DFT results

[r2SCAN] CuRh2Y2 (C2/c): mean Bader basin volume (Y) = 15.6 Å³, mean Bader basin volume (Rh) = 23.6 Å³, mean Bader basin volume (Cu) = 17.6 Å³